First-principles data

When the (110) face of orthorhombic CaScHf2N4 (Imma) (11.4 Å slab) is calculated with HISS (remark: doubtful: it includes the strain energy of another functional's geometry), the surface energy γ is 1.30 J m-2.
When In incorporated on the Zn sublattice (In_Zn) in rhombohedral Sc2Rh4ZnSn (R-3m) (sublattice concentration 1/4) is calculated with DFT (PBEsol), the average DOS within approximately ±0.4 eV of the Fermi level is 0.422 states/eV per atom.